Calculated properties

- gas-phase dissociative ionization e⁻ + AlEt2 → AlEt⁺ + C2H5 + 2 e⁻: B2GP-PLYP-D3(BJ)//ωB97X-D3(BJ) (remark: not checked against measurements) thermochemical threshold energy at 0 K 9.03 eV